Computed values

With TPSS, we obtain for Ti3AlCrN5 in Cm (remark: doubtful: it includes the strain energy of another functional's geometry) a formation energy referenced to the C2/m phases of Ti3Cr2N5 and Ti3Al2N5 of -2.644 meV/atom.